hybrid DFT (HSE06) run on Ga2MgAg2Y2 (No. 1), Cm-ordered (remark: doubtful: it includes the strain energy of another functional's geometry) finished: energy relative to the C2/m order = 36.49 meV/atom
DFT (r2SCAN) run on SnBePAs (No. 24) (remark: doubtful: it includes the strain energy of another functional's geometry) finished: formation energy = -0.27 eV per atom
DFT-PBEsol run on Bi2TaYO8 (No. 65) finished: volume = 14.2 Å³ per atom
MS2 run on VKCs2Br6 (No. 225), magnetic ordering: ferromagnetic finished: magnetic moment = 0.20 μB per atom
MVS run on CuCo (No. 164), at 10 gigapascals finished: density of states within about 0.2 eV of the Fermi level = 0.611 states/eV per atom, spin polarisation near the Fermi level = -58.23 %, largest spin moment on one atom = 1.807 μB
SCAN+rVV10 run on AuPt2 (No. 227) finished: volume = 16.4 Å³ per atom
mBEEF run on C14H8Se2 (No. 14), at the lattice parameters of C14H8S2 finished: hole mass (harmonic mean over directions) = 4.003 m_e
DFT (r2SCAN) run on ordered In0.75Al0.25Sb (No. 8) finished: density = 5.288 g/cm³, mean distance to the nearest neighbour = 2.758 Å, lattice constant a = 16.94 Å, lattice constant b = 4.555 Å, lattice constant c = 7.886 Å, β of the conventional cell = 117.6 °